Computed values

MnPdPtNi [Pmmm] by AM05 → density of states within about 0.2 eV of the Fermi level 0.985 states/eV per atom, mean Fermi velocity 3.021 10⁵ m/s, spin polarisation near the Fermi level 9.24 %, largest spin moment on one atom 3.462 μB